amorphous In-Ga-Zn-O (In:Ga:Zn = 3:1:2), In atom (bonded to 5 O at 2.06 to 2.19 Å), defect-free, melt-quenched sample 1
functional: r2SCAN with semicore states
remark: such values missed their lab check, which had only other elements; a learned potential made the glass
quadrupole coupling C_Q of ¹¹⁵In: 141 MHz

amorphous In-Ga-Zn-O (In:Ga:Zn = 4:2:3), In atom (bonded to 5 O and 1 H; to 5 O without the defect; 1.95 Å from the defect) at interstitial H (charge -1; as H on metal; nearest metals Zn at 1.7 Å, In at 2.0 Å, Ga at 2.5 Å, Zn at 3.0 Å and In at 3.1 Å)
functional: HSE06 on r2SCAN geometries
remark: such values missed their lab check, which had only other elements; a learned potential made the glass; usually not the lowest form at this charge; includes a lasting rearrangement of the glass
quadrupole coupling C_Q of ¹¹⁵In: 294 MHz

amorphous In-Ga-Zn-O (In:Ga:Zn = 3:1:1), In atom (bonded to 6 O; 3.67 Å from the defect) at an O vacancy holding one H (charge -1; as H on metal; the missing O was bonded to 3 In and 1 Ga; nearest metals Ga at 1.7 Å, In at 2.4 Å, In at 2.6 Å, In at 2.9 Å and In at 3.4 Å)
functional: LAK on r2SCAN geometries
remark: such values missed their lab check, which had only other elements; a learned potential made the glass; it may ionize in a larger cell; metals trap two of the electrons, and in HSE06 such forms are almost never as stable as charge +1; includes a lasting rearrangement of the glass
quadrupole coupling C_Q of ¹¹⁵In: 154 MHz

a-InGaZnO₄, In atom (bonded to 5 O at 2.06 to 2.34 Å), defect-free, melt-quenched sample 1
functional: r2SCAN with semicore states
remark: such values missed their lab check, which had only other elements; a learned potential made the glass
quadrupole coupling C_Q of ¹¹⁵In: 271 MHz

amorphous In-Ga-Zn-O (In:Ga:Zn = 2:2:1), In atom (bonded to 6 O; 2.70 Å from the defect) at interstitial H (charge +1; as a hydroxyl; nearest metals Zn at 2.3 Å, Zn at 2.5 Å, In at 2.7 Å, Ga at 2.9 Å and Ga at 3.0 Å)
functional: LAK on r2SCAN geometries
remark: such values missed their lab check, which had only other elements; a learned potential made the glass; includes a lasting rearrangement of the glass
quadrupole coupling C_Q of ¹¹⁵In: -108 MHz

amorphous In-Ga-Zn-O (In:Ga:Zn = 10:1:1), In atom (bonded to 5 O; 3.30 Å from the defect) at interstitial H (charge +1; as a hydroxyl; nearest metals In at 2.6 Å, In at 2.7 Å, In at 2.7 Å, Ga at 2.9 Å and In at 3.0 Å)
functional: HSE06 on r2SCAN geometries
remark: such values missed their lab check, which had only other elements; a learned potential made the glass
quadrupole coupling C_Q of ¹¹⁵In: -110 MHz

non-crystalline In-Zn oxide of metal composition In:Zn = 5:1, In atom (bonded to 6 O; 3.54 Å from the defect) at an O vacancy holding two H (charge 0; as two H on metals; the missing O was bonded to 4 In and 1 Zn; nearest metals Zn at 1.7 Å, In at 2.4 Å, In at 2.6 Å, In at 2.7 Å and In at 2.7 Å)
functional: LAK on r2SCAN geometries
remark: such values missed their lab check, which had only other elements; a learned potential made the glass
quadrupole coupling C_Q of ¹¹⁵In: -213 MHz

amorphous In-Ga-Zn oxide (In:Ga:Zn = 2:1:1), In atom (bonded to 5 O; to 6 O without the defect; 2.56 Å from the defect) at an O vacancy (charge 0; the missing O was bonded to 4 In; nearest metals In at 1.9 Å, In at 2.2 Å, In at 2.6 Å, In at 2.7 Å and Zn at 3.2 Å)
functional: LAK on r2SCAN geometries
remark: such values missed their lab check, which had only other elements; a learned potential made the glass
quadrupole coupling C_Q of ¹¹⁵In: -82 MHz

non-crystalline In-Zn oxide of metal composition In:Zn = 2:1, In atom (bonded to 6 O; 3.88 Å from the defect) at an O vacancy holding two H (charge +2; as one H on metal and a hydroxyl; the missing O was bonded to 2 In and 2 Zn; nearest metals In at 2.0 Å, Zn at 2.1 Å, In at 2.7 Å, Zn at 3.3 Å and Zn at 3.4 Å)
functional: LAK on r2SCAN geometries
remark: such values missed their lab check, which had only other elements; a learned potential made the glass
quadrupole coupling C_Q of ¹¹⁵In: 282 MHz

non-crystalline In-Ga oxide of metal composition In:Ga = 1:1, In atom (bonded to 5 O and 1 H; to 5 O without the defect; 2.13 Å from the defect) at an O vacancy holding two H (charge 0; as two H on metals; the missing O was bonded to 1 In and 2 Ga; nearest metals Ga at 1.9 Å, Ga at 2.0 Å, In at 2.2 Å, In at 3.2 Å and Ga at 3.2 Å)
functional: DFT (r2SCAN)
remark: such values missed their lab check, which had only other elements; a learned potential made the glass
quadrupole coupling C_Q of ¹¹⁵In: -154 MHz
field-gradient asymmetry η: 0.44

non-crystalline In-Zn oxide of metal composition In:Zn = 1:1, In atom (bonded to 6 O at 2.08 to 2.30 Å), defect-free, melt-quenched sample 3
functional: HSE06 on r2SCAN geometries
remark: such values missed their lab check, which had only other elements; a learned potential made the glass
quadrupole coupling C_Q of ¹¹⁵In: -200 MHz

amorphous In-Ga-Zn-O (In:Ga:Zn = 1:3:2), In atom (bonded to 5 O at 2.09 to 2.30 Å), defect-free, melt-quenched sample 3
functional: LAK on r2SCAN geometries
remark: such values missed their lab check, which had only other elements; a learned potential made the glass; the sign means little, as η is near 1
quadrupole coupling C_Q of ¹¹⁵In: 181 MHz